Relaxed structures from a DFT study of these cases:
- an O vacancy with 2 N in place of 2 O beside it near the interface of amorphous HfO2 on amorphous InGa3Zn2O8
- an O vacancy near the interface of amorphous HfO2 on amorphous InGa3Zn2O8

They can include metastable forms and reference structures, such as a clean host or a free molecule. Learned potentials proposed many of the starting structures, and made any amorphous part.

A periodic cell (Ga30Hf40In10N2O157Zn20, charge +4, net moment 2 μB), relaxed in r2SCAN:
259
Lattice="11 0 0 0 11 0 0 0 25.96" pbc="T T T"
Ga 0.898 4.918 0.178
O 0.629 1.461 0.514
Ga 1.86 9.383 0.557
O 4.44 10.963 0.652
O 4.564 5.741 0.774
O 0.65 8.015 0.776
Zn 4.855 1.88 0.935
O 3.502 8.475 0.934
O 10.294 5.856 0.971
In 9.693 2.444 1.051
O 7.709 9.972 1.333
O 1.874 5.596 1.656
O 7.255 5.856 1.705
Zn 7.295 0.846 1.77
Zn 7.16 7.965 1.783
In 9.796 9.876 1.876
O 1.017 10.366 1.923
O 3.222 1.996 2.079
Zn 5.735 4.594 2.059
Ga 4.572 9.79 2.122
Ga 1.438 1.344 2.204
O 6.227 2.646 2.174
Zn 2.708 3.867 2.342
Ga 0.525 6.822 2.285
O 9.144 7.839 2.309
O 9.354 0.901 2.527
Ga 8.973 5.552 2.522
In 3.508 6.819 2.474
O 8.964 3.681 2.57
O 0.872 3.173 2.691
O 5.332 8.099 2.845
O 5.832 0.073 3.055
O 1.722 7.867 3.252
O 4.122 4.8 3.369
O 3.352 10.228 3.442
Zn 4.154 1.091 3.631
Zn 7.568 2.908 3.634
O 10.642 5.825 3.597
Ga 1.502 9.702 3.696
O 1.15 0.753 4.045
Ga 0.344 4.194 4.146
O 10.357 9.652 4.072
O 8.197 6.066 4.234
In 9.134 7.924 4.476
In 10.086 0.872 4.57
Ga 6.782 10.657 4.557
Ga 5.604 7.838 4.694
O 7.197 8.897 4.726
O 3.714 6.938 4.777
O 8.042 0.988 5.029
O 3.706 2.057 5.182
O 10.364 3.069 5.244
O 6.728 3.592 5.172
Ga 3.59 5.055 5.163
O 1.736 4.823 5.311
Ga 7.405 5.206 5.615
O 1.733 9.488 5.604
O 6.068 6.448 5.795
In 2.033 1.048 5.919
Ga 2.864 8.104 5.921
O 5.892 0.243 6.07
Zn 5.166 2.833 6.133
O 4.644 8.726 6.327
O 9.801 7.81 6.487
Zn 0.004 9.302 6.543
O 10.754 0.255 6.577
O 4.194 4.474 6.832
Ga 7.491 1.101 6.858
Ga 10.629 3.18 7.067
Zn 1.404 5.507 7.107
Ga 4.764 10.363 7.196
O 1.268 2.372 7.305
O 8.29 5.222 7.287
O 2.084 7.306 7.389
Zn 5.597 7.27 7.411
O 3.086 0.089 7.484
O 6.336 2.324 7.64
O 9.141 2.218 7.69
Ga 8.956 6.885 7.819
O 8.271 10.693 7.88
O 0.019 4.65 8.165
Ga 9.935 0.462 8.281
O 7.304 7.718 8.373
In 7.755 3.611 8.663
Ga 4.278 4.626 8.725
O 0.284 9.791 8.717
Ga 2.123 10.213 8.827
O 5.722 10.453 8.764
Zn 2.106 2.182 8.935
O 4.567 6.625 8.855
Ga 7.368 9.49 9.028
O 2.479 5.32 9.234
Ga 2.79 7.249 9.167
Zn 5.479 1.529 9.338
O 3.478 9.064 9.271
O 3.89 2.865 9.446
O 9.976 6.973 9.382
O 6.061 4.628 9.518
Ga 0.894 4.659 9.915
O 2.102 0.512 10.111
O 9.918 0.936 10.123
O 7.203 2.005 10.11
Ga 10.683 8.592 10.104
In 6.275 6.618 10.219
O 8.842 9.356 10.31
O 1.464 7.793 10.422
O 1.071 2.897 10.496
O 8.721 4.2 10.498
Ga 4.626 9.902 10.553
O 6.214 8.841 10.67
Ga 9.434 5.891 10.873
O 4.807 0.67 10.995
Zn 0.52 0.264 11.111
Ga 8.306 0.929 11.075
In 3.29 2.061 11.42
O 8.007 6.867 11.435
Zn 7.091 3.481 11.499
N 0.032 5.199 11.571
In 10.306 2.976 11.83
O 4.91 6.602 11.77
Ga 7.772 8.828 11.802
O 0.182 9.321 11.935
O 3.683 9.2 12.14
Ga 1.913 8.341 12.197
O 7.652 10.737 12.314
O 2.836 3.998 12.406
O 8.381 2.218 12.532
Ga 4.321 5.096 12.531
O 10.961 1.072 12.744
O 5.73 3.915 12.695
O 2.443 6.666 12.903
Zn 5.266 8.08 12.973
O 2.787 0.954 13.072
Hf 1.269 5.023 13.265
Zn 10.287 10.265 13.444
O 7.122 8.373 13.454
Zn 3.416 10.223 13.784
O 0.335 3.332 13.852
O 9.78 6.87 13.98
Hf 7.372 0.812 14.108
Hf 1.355 1.572 14.302
O 1.988 8.711 14.273
O 4.438 5.46 14.426
N 10.208 5.796 14.413
Zn 7.746 6.918 14.442
O 5.733 2.102 14.694
Hf 5.852 4.09 14.847
O 7.658 4.968 14.757
O 8.844 10.639 14.774
Hf 3.175 7.081 14.854
O 4.815 8.246 14.898
O 0.411 10.789 15.02
O 8.54 2.19 15.288
O 1.684 5.668 15.255
O 6.015 10.706 15.254
O 2.898 2.524 15.45
Hf 9.321 4.023 15.634
O 3.114 10.762 15.611
Hf 4.549 1.116 16.088
O 0.383 1.993 16.079
Hf 9.828 0.776 16.21
O 7.718 7.562 16.297
Hf 1.397 9.497 16.274
Hf 6.133 8.95 16.444
O 10.874 7.932 16.631
O 2.588 7.712 16.709
O 5.701 4.123 16.866
O 0.021 4.295 16.855
Hf 0.926 6.239 17.146
Hf 1.853 3.036 17.157
O 8.505 4.509 17.317
O 5.351 7.259 17.504
O 10.334 10.334 17.532
O 5.936 1.292 17.566
Hf 9.144 8.442 17.743
O 7.604 9.806 17.712
Hf 6.811 5.814 17.809
O 9.447 1.844 17.932
O 3.527 1.988 17.864
O 5.01 9.766 17.97
O 2.191 10.103 17.957
O 2.251 4.872 18.062
Hf 3.652 8.184 18.523
O 1.06 1.916 18.647
Hf 5.343 2.958 18.753
O 10.771 5.788 18.839
O 8.21 6.923 18.772
Hf 10.109 3.701 18.85
O 1.636 7.541 19.008
Hf 6.399 0.011 19.197
Hf 10.073 0.453 19.316
O 6.011 4.924 19.349
Hf 2.679 0.588 19.351
O 10.138 8.459 19.517
O 3.823 6.57 19.748
O 6.931 2.191 19.758
O 4.655 0.977 19.96
O 8.777 4.533 20.024
Hf 1.784 5.673 20.005
O 3.266 9.498 20.137
O 8.348 10.825 20.091
O 0.795 10.851 20.203
O 0.657 3.981 20.335
O 4.252 3.48 20.404
Hf 9.483 6.485 20.437
O 9.858 2.138 20.486
Hf 0.952 8.826 20.564
O 6.154 9.768 20.904
O 2.389 1.687 21.153
Hf 4.765 5.361 21.189
Hf 7.711 3.264 21.307
O 0.421 6.822 21.279
O 8.135 7.693 21.352
Hf 0.574 2.345 21.58
O 2.668 5.592 21.791
Hf 8.094 9.641 21.814
O 6.675 4.909 21.918
Hf 4.393 9.076 21.897
O 10.294 9.523 21.904
Hf 4.263 2.053 22
O 5.337 7.199 22.044
O 2.303 8.462 22.158
O 9.151 5.575 22.34
O 4.256 0.001 22.522
O 6.293 2.166 22.463
O 4.293 3.999 22.888
Hf 7.266 6.665 22.93
O 8.758 2.816 22.979
Hf 1.669 6.795 23.123
O 0.544 3.509 23.176
O 0.443 0.974 23.268
O 7.239 8.701 23.492
O 8.682 10.779 23.481
Hf 10.66 10.186 23.738
Hf 9.677 4.429 23.916
O 3.213 1.771 24.041
O 0.338 8.245 23.968
O 4.297 8.95 24.042
Hf 7.161 2.189 24.392
O 3.15 6.372 24.425
O 0.34 5.834 24.518
O 5.838 5.951 24.476
O 6.115 0.328 24.635
O 8.587 6.464 24.638
Hf 3.973 10.905 24.569
Hf 1.311 2.194 24.724
Hf 4.188 4.482 24.782
O 1.96 10.408 25.009
O 8.09 3.892 25.124
Hf 7.516 9.97 25.166
O 5.481 3.014 25.382
Hf 10.213 7.407 25.424
Hf 4.684 7.473 25.375
O 2.378 3.846 25.548
O 9.62 9.433 25.515
O 10.719 3.537 25.555
Zn 7.256 5.482 25.805
O 8.219 1.249 25.904
O 6.377 8.349 25.945

A periodic cell (Ga30Hf40In10N2O157Zn20, charge +6), relaxed in HSE06:
259
Lattice="11 0 0 0 11 0 0 0 25.96" pbc="T T T"
Ga 0.883 4.931 0.219
O 0.621 1.458 0.517
Ga 1.853 9.394 0.584
O 4.465 10.978 0.654
O 4.566 5.763 0.766
O 0.653 8.027 0.8
O 3.498 8.495 0.943
Zn 4.853 1.896 0.955
O 10.289 5.87 0.996
In 9.693 2.439 1.052
O 7.732 9.985 1.336
O 1.868 5.625 1.682
O 7.281 5.877 1.718
Zn 7.301 0.85 1.78
Zn 7.18 7.977 1.778
In 9.802 9.896 1.896
O 0.992 10.377 1.95
O 3.22 2.007 2.09
Zn 5.768 4.613 2.061
Ga 4.616 9.799 2.107
Ga 1.437 1.371 2.208
O 6.244 2.647 2.167
Zn 2.729 3.888 2.332
Ga 0.514 6.854 2.315
O 9.188 7.893 2.342
O 9.371 0.9 2.529
Ga 8.983 5.524 2.535
In 3.499 6.85 2.451
O 0.873 3.191 2.633
O 8.956 3.666 2.558
O 5.344 8.115 2.832
O 5.856 0.074 3.075
O 4.178 4.826 3.316
O 1.712 7.905 3.265
O 3.385 10.245 3.401
Zn 4.154 1.088 3.629
Zn 7.559 2.908 3.636
O 10.638 5.819 3.598
Ga 1.58 9.748 3.681
O 1.161 0.786 4.055
Ga 0.381 4.2 4.093
O 8.194 6.057 4.242
O 10.295 9.69 4.212
In 9.086 7.92 4.478
In 10.094 0.9 4.552
Ga 6.785 10.645 4.579
O 3.709 6.976 4.716
Ga 5.579 7.843 4.685
O 7.172 8.879 4.754
O 8.054 0.978 5.039
Ga 3.699 5.096 5.09
O 3.724 2.007 5.205
O 10.362 3.072 5.164
O 6.692 3.596 5.158
O 1.844 4.772 5.17
Ga 7.351 5.216 5.597
O 1.781 9.553 5.576
O 5.972 6.403 5.762
In 2.018 1.121 5.95
Ga 2.848 8.124 5.874
O 5.922 0.194 6.118
Zn 5.155 2.828 6.135
O 4.617 8.724 6.331
Zn 10.951 9.379 6.271
O 9.915 7.742 6.411
O 10.846 0.337 6.617
Ga 7.499 1.084 6.846
O 4.142 4.479 6.81
Ga 10.57 3.204 6.966
Zn 1.725 5.325 7.006
O 8.265 5.166 7.242
Ga 4.762 10.336 7.233
O 1.284 2.597 7.26
O 2.075 7.28 7.296
Zn 5.593 7.27 7.406
O 3.104 0.154 7.509
O 6.351 2.307 7.629
Ga 9.575 6.425 7.602
O 9.167 2.248 7.715
O 8.332 10.7 7.841
O 10.87 4.904 7.855
Ga 9.966 0.485 8.302
O 7.125 7.709 8.479
In 7.709 3.608 8.652
Ga 4.286 4.617 8.712
Ga 2.13 10.312 8.846
O 5.772 10.385 8.802
Zn 2.077 2.303 8.922
O 4.485 6.583 8.858
Ga 7.452 9.438 8.905
O 0.283 9.929 8.854
O 2.368 5.267 9
Ga 2.751 7.273 9.048
O 3.449 9.11 9.248
Zn 5.494 1.489 9.299
O 9.934 7.017 9.312
O 3.901 2.85 9.403
O 6.058 4.646 9.523
Ga 0.71 4.795 9.637
O 2.063 0.645 10.126
O 7.173 2.023 10.127
Ga 10.665 8.591 10.058
O 9.845 0.966 10.165
In 6.233 6.674 10.181
O 0.823 3.066 10.264
O 1.469 7.789 10.34
O 8.796 9.36 10.309
O 8.763 4.192 10.467
Ga 4.626 9.861 10.55
Ga 9.353 5.943 10.783
O 6.083 8.785 10.948
O 4.847 0.622 10.979
Zn 0.464 0.183 11.064
Ga 8.211 0.883 11.092
N 0.056 5.438 11.302
In 3.374 1.969 11.364
O 7.972 6.863 11.427
Zn 7.136 3.483 11.508
In 10.223 2.859 11.624
O 4.924 6.574 11.806
Ga 7.774 8.813 11.822
O 0.185 9.271 11.93
O 3.034 4.007 12.034
Ga 1.905 8.318 12.111
O 3.568 9.239 12.139
O 7.59 10.712 12.343
O 8.377 2.188 12.527
Hf 1.395 4.985 12.645
Ga 4.47 5.046 12.557
O 10.928 1.014 12.709
O 5.916 3.985 12.822
O 2.422 6.683 12.947
Zn 5.386 8.118 12.885
O 2.751 1.06 13.085
O 0.454 3.431 13.415
O 7.277 8.298 13.521
Zn 10.327 10.266 13.463
Zn 3.295 10.284 13.754
O 10.04 6.508 14.019
Hf 7.314 0.773 14.137
Hf 1.239 1.705 14.205
O 1.957 8.694 14.346
O 4.276 5.314 14.479
Zn 7.877 6.835 14.502
O 5.611 2.1 14.732
O 8.871 10.646 14.735
N 10.501 5.758 14.841
Hf 3.263 7.143 14.826
O 4.847 8.206 14.814
Hf 5.873 4.06 14.933
O 7.744 4.898 14.913
O 0.777 5.746 14.947
O 0.476 10.922 15.122
O 6.022 10.682 15.29
O 8.321 2.101 15.403
O 2.69 2.455 15.506
O 3.191 10.64 15.646
O 10.971 2.334 15.761
Hf 9.255 3.833 15.914
Hf 4.512 1.07 16.14
Hf 9.788 0.764 16.185
O 7.735 7.54 16.346
Hf 1.393 9.465 16.255
Hf 6.15 8.935 16.481
O 2.532 7.503 16.665
O 10.83 7.892 16.669
O 5.695 4.128 16.933
O 10.986 4.309 17.07
Hf 1.759 3.004 17.207
Hf 0.839 6.263 17.403
O 8.45 4.434 17.543
O 5.328 7.234 17.486
O 10.307 10.311 17.502
O 5.896 1.267 17.592
O 7.583 9.791 17.717
Hf 9.113 8.431 17.797
O 9.452 1.871 17.912
O 3.495 1.996 17.878
Hf 6.786 5.795 17.901
O 2.251 4.852 18.016
O 5.015 9.716 18
O 2.241 9.922 17.953
O 1.022 1.653 18.453
Hf 3.636 8.136 18.527
Hf 5.299 2.927 18.8
O 8.206 6.902 18.829
Hf 10.053 3.683 18.994
O 10.757 5.774 19.014
O 1.623 7.457 19.026
Hf 6.406 0.008 19.229
Hf 10.119 0.429 19.273
Hf 2.697 0.492 19.35
O 6.024 4.882 19.435
O 10.15 8.437 19.547
O 6.909 2.167 19.78
O 3.802 6.52 19.77
O 4.641 0.969 19.953
Hf 1.815 5.61 20.101
O 3.278 9.453 20.143
O 8.382 10.807 20.064
O 8.804 4.539 20.212
O 0.814 10.794 20.188
O 0.763 3.851 20.264
O 4.224 3.485 20.448
O 9.929 2.087 20.468
Hf 9.463 6.522 20.547
Hf 0.94 8.799 20.623
O 6.165 9.815 20.938
O 2.376 1.638 21.104
Hf 4.764 5.364 21.264
O 0.449 6.785 21.33
Hf 7.592 3.284 21.353
O 8.095 7.737 21.374
Hf 0.581 2.282 21.626
Hf 8.104 9.678 21.831
O 2.675 5.588 21.863
Hf 4.399 9.088 21.925
O 10.325 9.502 21.932
Hf 4.217 2.056 22.038
O 6.661 4.945 21.998
O 5.323 7.222 22.055
O 2.305 8.463 22.179
O 9.147 5.698 22.449
O 4.238 0.013 22.538
O 6.241 2.177 22.501
O 4.285 4.005 22.927
O 8.722 2.859 22.955
Hf 7.26 6.724 22.994
O 0.522 3.505 23.173
Hf 1.668 6.816 23.184
O 0.463 0.97 23.294
O 7.229 8.752 23.502
O 8.717 10.784 23.492
Hf 10.681 10.181 23.775
Hf 9.677 4.431 23.929
O 3.191 1.779 24.037
O 0.353 8.25 24.006
O 4.292 8.969 24.053
Hf 7.131 2.218 24.424
O 0.33 5.838 24.549
O 5.832 5.986 24.492
O 3.15 6.393 24.464
O 6.122 0.351 24.642
Hf 3.971 10.915 24.586
O 8.554 6.543 24.711
Hf 1.305 2.222 24.753
Hf 4.18 4.519 24.82
O 1.966 10.413 25.04
O 8.093 3.916 25.121
Hf 7.531 10.002 25.179
O 5.469 3.041 25.403
Hf 4.69 7.502 25.397
Hf 10.214 7.415 25.458
O 9.638 9.45 25.53
O 10.714 3.548 25.57
O 2.37 3.861 25.576
Zn 7.261 5.501 25.817
O 8.215 1.275 25.907
O 6.37 8.393 25.957

A periodic cell (Ga30Hf40In10N2O157Zn20, charge +5, net moment 1 μB), relaxed in HSE06:
259
Lattice="11 0 0 0 11 0 0 0 25.96" pbc="T T T"
Ga 0.892 4.915 0.181
O 0.628 1.467 0.536
Ga 1.852 9.378 0.572
O 4.459 10.967 0.654
O 4.558 5.744 0.778
O 0.655 8.002 0.768
Zn 4.844 1.889 0.948
O 3.5 8.48 0.935
O 10.286 5.859 0.972
In 9.689 2.428 1.05
O 7.725 9.968 1.32
O 1.866 5.592 1.653
O 7.266 5.853 1.706
Zn 7.291 0.832 1.768
Zn 7.163 7.96 1.777
In 9.793 9.879 1.895
O 0.991 10.356 1.935
O 3.214 1.998 2.091
Zn 5.73 4.609 2.073
Ga 4.579 9.79 2.117
Ga 1.434 1.352 2.225
O 6.218 2.653 2.183
Ga 0.518 6.818 2.281
O 9.158 7.864 2.318
Zn 2.706 3.873 2.365
O 9.357 0.891 2.537
Ga 8.978 5.526 2.52
In 3.494 6.826 2.468
O 8.965 3.662 2.561
O 0.883 3.17 2.719
O 5.315 8.096 2.845
O 5.84 0.067 3.064
O 1.721 7.867 3.234
O 4.107 4.831 3.386
O 3.352 10.236 3.418
Zn 4.152 1.089 3.63
Zn 7.558 2.911 3.633
O 10.638 5.814 3.585
Ga 1.526 9.701 3.685
O 1.144 0.749 4.059
O 10.337 9.648 4.133
Ga 0.341 4.196 4.152
O 8.202 6.051 4.229
In 9.09 7.92 4.459
In 10.082 0.887 4.571
Ga 6.781 10.657 4.57
Ga 5.582 7.841 4.693
O 7.172 8.893 4.717
O 3.701 6.966 4.794
O 8.044 0.976 5.045
O 3.717 2.02 5.205
O 10.371 3.066 5.249
O 6.73 3.598 5.177
Ga 3.58 5.093 5.178
O 1.731 4.838 5.309
Ga 7.395 5.215 5.611
O 1.741 9.497 5.587
O 6.061 6.457 5.789
In 2.036 1.051 5.926
Ga 2.867 8.131 5.946
O 5.909 0.223 6.095
Zn 5.162 2.852 6.133
O 4.64 8.734 6.353
Zn 10.936 9.343 6.367
O 9.777 7.814 6.454
O 10.725 0.266 6.583
O 4.189 4.49 6.84
Ga 7.492 1.096 6.867
Ga 10.624 3.161 7.067
Zn 1.347 5.567 7.064
Ga 4.765 10.371 7.212
O 1.25 2.342 7.321
O 8.264 5.242 7.292
O 2.086 7.32 7.4
Zn 5.597 7.269 7.414
O 3.082 0.079 7.487
O 6.328 2.317 7.642
O 9.131 2.223 7.698
Ga 8.931 6.914 7.791
O 8.255 10.698 7.91
O 0.022 4.656 8.137
Ga 9.927 0.447 8.294
O 7.294 7.731 8.383
In 7.732 3.61 8.635
Ga 4.266 4.641 8.733
O 0.281 9.86 8.78
Ga 2.115 10.259 8.848
O 5.705 10.447 8.797
O 4.563 6.642 8.874
Zn 2.091 2.237 8.955
Ga 7.364 9.489 9.044
Ga 2.78 7.263 9.17
O 2.484 5.34 9.261
O 9.975 7.009 9.338
O 3.436 9.086 9.325
Zn 5.456 1.542 9.353
O 3.874 2.888 9.488
O 6.059 4.639 9.52
Ga 0.879 4.692 9.871
O 2.091 0.575 10.123
O 9.868 0.951 10.131
O 7.181 2.014 10.106
Ga 10.695 8.619 10.1
In 6.25 6.619 10.236
O 8.844 9.341 10.336
O 1.45 7.782 10.442
O 1 2.951 10.506
O 8.728 4.198 10.461
Ga 4.632 9.908 10.561
O 6.204 8.828 10.69
Ga 9.411 5.908 10.774
O 4.787 0.674 11.028
Zn 0.483 0.321 11.092
Ga 8.267 0.937 11.089
In 3.269 2.032 11.439
O 8.012 6.856 11.412
Zn 7.063 3.483 11.459
N 0.006 5.261 11.525
In 10.21 3.043 11.775
O 4.954 6.569 11.829
Ga 7.764 8.815 11.805
O 0.243 9.379 11.94
Ga 1.96 8.352 12.183
O 3.699 9.222 12.17
O 7.596 10.723 12.299
O 2.84 3.975 12.447
O 8.335 2.223 12.53
Ga 4.34 5.077 12.601
O 10.887 1.168 12.721
O 5.779 3.939 12.725
O 2.53 6.666 12.893
Zn 5.283 8.09 12.991
O 2.631 0.991 13.087
Hf 1.281 5.076 13.172
Zn 10.359 10.316 13.442
O 7.175 8.301 13.461
N 10.686 6.702 13.703
Zn 3.313 10.289 13.767
O 0.089 3.556 13.854
O 9.949 7.54 13.937
Hf 7.327 0.752 14.105
Hf 1.182 1.717 14.26
O 1.997 8.688 14.286
O 4.484 5.382 14.5
Zn 7.718 6.826 14.471
O 5.662 2.087 14.686
O 7.902 4.891 14.688
O 8.874 10.607 14.704
Hf 5.998 4.049 14.832
Hf 3.206 7.044 14.869
O 4.859 8.164 14.921
O 0.477 10.886 15.075
O 1.559 5.735 15.188
O 6.037 10.677 15.274
O 8.387 2.079 15.36
O 2.702 2.444 15.467
Hf 9.414 3.772 15.69
O 3.221 10.65 15.652
O 0.037 2.164 15.944
Hf 4.549 1.084 16.107
Hf 9.754 0.672 16.231
O 7.729 7.486 16.301
Hf 1.458 9.498 16.274
Hf 6.154 8.899 16.468
O 10.876 7.89 16.605
O 2.613 7.672 16.713
O 5.798 4.114 16.835
O 0.056 4.324 16.887
Hf 1.802 3.022 17.183
Hf 0.949 6.239 17.189
O 8.562 4.412 17.332
O 5.389 7.214 17.536
O 10.397 10.279 17.527
O 5.924 1.252 17.571
O 7.67 9.783 17.649
O 3.535 2.011 17.845
Hf 6.847 5.758 17.83
Hf 9.176 8.393 17.753
O 9.42 1.773 17.949
O 2.28 4.84 18.045
O 5.075 9.699 18.017
O 2.257 10.045 17.961
O 1.044 1.781 18.532
Hf 3.679 8.138 18.542
Hf 5.344 2.923 18.768
O 8.247 6.882 18.774
Hf 10.069 3.671 18.875
O 10.79 5.76 18.875
O 1.652 7.497 19.004
Hf 6.408 10.984 19.212
Hf 10.099 0.403 19.318
Hf 2.695 0.544 19.349
O 6.03 4.867 19.355
O 10.16 8.433 19.52
O 6.927 2.153 19.769
O 3.819 6.512 19.75
O 4.657 0.953 19.941
Hf 1.79 5.628 20.017
O 8.784 4.51 20.065
O 3.287 9.456 20.144
O 8.361 10.778 20.072
O 0.834 10.806 20.191
O 0.696 3.905 20.282
O 4.271 3.455 20.423
O 9.904 2.089 20.471
Hf 9.495 6.474 20.46
Hf 0.972 8.793 20.576
O 6.167 9.775 20.926
O 2.387 1.673 21.123
Hf 4.756 5.34 21.214
Hf 7.66 3.26 21.325
O 0.44 6.793 21.285
O 8.138 7.685 21.351
Hf 0.579 2.319 21.6
O 2.662 5.566 21.802
Hf 8.106 9.628 21.816
O 6.663 4.908 21.936
Hf 4.405 9.068 21.915
O 10.315 9.514 21.897
Hf 4.245 2.041 22.021
O 5.335 7.191 22.038
O 2.314 8.438 22.161
O 9.148 5.584 22.354
O 6.272 2.165 22.478
O 4.248 10.995 22.53
O 4.283 3.987 22.901
Hf 7.267 6.667 22.937
O 8.738 2.822 22.965
Hf 1.673 6.782 23.134
O 0.53 3.496 23.179
O 0.452 0.964 23.282
O 7.245 8.694 23.488
O 8.699 10.755 23.479
Hf 10.671 10.169 23.738
Hf 9.672 4.421 23.919
O 3.201 1.759 24.04
O 0.345 8.233 23.965
O 4.3 8.948 24.048
Hf 7.144 2.192 24.405
O 3.157 6.369 24.431
O 0.339 5.824 24.522
O 5.835 5.954 24.482
O 6.126 0.322 24.634
O 8.59 6.461 24.64
Hf 3.975 10.899 24.579
Hf 1.307 2.194 24.741
Hf 4.184 4.489 24.791
O 1.968 10.406 25.033
O 8.086 3.889 25.114
Hf 7.526 9.962 25.162
O 5.471 3.014 25.386
Hf 10.218 7.401 25.423
Hf 4.686 7.472 25.386
O 2.372 3.844 25.542
O 9.629 9.422 25.506
O 10.713 3.532 25.563
Zn 7.265 5.482 25.803
O 8.214 1.261 25.911
O 6.378 8.35 25.944
